Calculated properties

tetragonal ZrO₂(001) on ZnWO₄(110) | r2SCAN+rVV10 with HSE06 band edges | E_v(ZrO₂) - E_v(ZnWO₄) -0.503 eV | E_c(ZrO₂) - E_c(ZnWO₄) 0.841 eV
BiNbO₄(010) on Ta₃N₅(110) | r2SCAN+rVV10 with HSE06 band edges | E_v(BiNbO₄) - E_v(Ta₃N₅) -1.45 eV | E_c(BiNbO₄) - E_c(Ta₃N₅) 0.459 eV
SrF₂(111) on Cu₃AsS₄(010) | r2SCAN+rVV10 with HSE06 band edges | E_v(SrF₂) - E_v(Cu₃AsS₄) -4.13 eV | E_c(SrF₂) - E_c(Cu₃AsS₄) 3.97 eV
AlF₃(011̄2) on BaMg₂Bi₂(101̄1), lattice match 3 | r2SCAN+rVV10 with HSE06 band edges | E_v(AlF₃) - E_v(BaMg₂Bi₂) -9.72 eV | E_c(AlF₃) - E_c(BaMg₂Bi₂) 0.459 eV
Sr₃Sn₂O₇(100) on GaAs(100) | r2SCAN+rVV10 with HSE06 band edges | E_v(Sr₃Sn₂O₇) - E_v(GaAs) -3.04 eV | E_c(Sr₃Sn₂O₇) - E_c(GaAs) -0.220 eV
R-3m RbTmO2(0001) on Pm-3m KTaO3(100) | r2SCAN+rVV10 with HSE06 band edges (remark: 4f levels left out) | E_v(RbTmO₂) - E_v(KTaO₃) 2.91 eV | E_c(RbTmO₂) - E_c(KTaO₃) 4.60 eV
P31c Si3N4(10-10) on Pnnm RuSb2(110) | r2SCAN+rVV10 with HSE06 band edges | E_v(Si₃N₄) - E_v(RuSb₂) -1.28 eV | E_c(Si₃N₄) - E_c(RuSb₂) 4.34 eV
Si₃Ge(210) [diamond structure (310)] on Ge(100), lattice match 4 | r2SCAN+rVV10 with HSE06 band edges | E_v(Si₃Ge) - E_v(Ge) -0.336 eV | E_c(Si₃Ge) - E_c(Ge) -0.182 eV
Sb₂TeSe₂(0001) on InP(111)A, lattice match 2 | r2SCAN+rVV10 with HSE06 band edges | E_v(Sb₂TeSe₂) - E_v(InP) -0.492 eV | E_c(Sb₂TeSe₂) - E_c(InP) -1.37 eV
rhombohedral MoS₂(0001) on rhombohedral Al₂O₃(0001) | r2SCAN+rVV10 with HSE06 band edges | E_v(MoS₂) - E_v(Al₂O₃) 1.40 eV | E_c(MoS₂) - E_c(Al₂O₃) -5.38 eV
Mg₃P₂O₈(011) on In₂Ge₂O₇(110) | r2SCAN+rVV10 with HSE06 band edges | E_v(Mg₃P₂O₈) - E_v(In₂Ge₂O₇) 0.157 eV | E_c(Mg₃P₂O₈) - E_c(In₂Ge₂O₇) 3.52 eV
B₆P(0001) on Cu₂O(111) | r2SCAN+rVV10 with HSE06 band edges | E_v(B₆P) - E_v(Cu₂O) -0.599 eV | E_c(B₆P) - E_c(Cu₂O) 0.652 eV
F-43m ScNiSb(110) on I-42d CuInSe2(110) | r2SCAN+rVV10 with HSE06 band edges | E_v(ScNiSb) - E_v(CuInSe₂) 1.21 eV | E_c(ScNiSb) - E_c(CuInSe₂) 0.831 eV
R-3m Sr3P2O8(0001) on F-43m GaP(110) | r2SCAN+rVV10 with HSE06 band edges | E_v(Sr₃P₂O₈) - E_v(GaP) -0.260 eV | E_c(Sr₃P₂O₈) - E_c(GaP) 5.06 eV
cubic CdS(100) on Ba₄Sb₂O(001) | r2SCAN+rVV10 with HSE06 band edges | E_v(CdS) - E_v(Ba₄Sb₂O) -2.09 eV | E_c(CdS) - E_c(Ba₄Sb₂O) -0.933 eV
CdGeAs₂(100) on orthorhombic CsPbBr₃(010) | r2SCAN+rVV10 with HSE06 band edges | E_v(CdGeAs₂) - E_v(CsPbBr₃) 0.201 eV | E_c(CdGeAs₂) - E_c(CsPbBr₃) -1.01 eV
R-3m MgCN2(01-12) on P42/mnm SnO2(110) | r2SCAN+rVV10 with HSE06 band edges | E_v(MgCN₂) - E_v(SnO₂) 2.12 eV | E_c(MgCN₂) - E_c(SnO₂) 4.29 eV
ZnGeAs₂(110) on tetragonal BaTiO₃(110) | r2SCAN+rVV10 with HSE06 band edges | E_v(ZnGeAs₂) - E_v(BaTiO₃) 3.39 eV | E_c(ZnGeAs₂) - E_c(BaTiO₃) 1.13 eV
F-43m GaSb(110) on Fm-3m Li2Se(110), fit 2 | r2SCAN+rVV10 with HSE06 band edges | E_v(GaSb) - E_v(Li₂Se) 2.46 eV | E_c(GaSb) - E_c(Li₂Se) -0.601 eV
Cu₂MgSiS₄(010) on tetragonal HfO₂(101) | r2SCAN+rVV10 with HSE06 band edges | E_v(Cu₂MgSiS₄) - E_v(HfO₂) 2.66 eV | E_c(Cu₂MgSiS₄) - E_c(HfO₂) -0.540 eV
NaI(100) on BaZrO₃(100) | r2SCAN+rVV10 with HSE06 band edges | E_v(NaI) - E_v(BaZrO₃) 1.34 eV | E_c(NaI) - E_c(BaZrO₃) 1.13 eV
P-3m1 La2O2S(0001) on Fd-3m Ge(111) | r2SCAN+rVV10 with HSE06 band edges | E_v(La₂O₂S) - E_v(Ge) -2.76 eV | E_c(La₂O₂S) - E_c(Ge) 0.650 eV
P63mc CdSe(11-20) on Pnma Ca2SiO4(100) | r2SCAN+rVV10 with HSE06 band edges | E_v(CdSe) - E_v(Ca₂SiO₄) 1.80 eV | E_c(CdSe) - E_c(Ca₂SiO₄) -2.67 eV
NaCl(100) on GaAs(110), lattice match 2 | r2SCAN+rVV10 with HSE06 band edges | E_v(NaCl) - E_v(GaAs) -3.67 eV | E_c(NaCl) - E_c(GaAs) 1.71 eV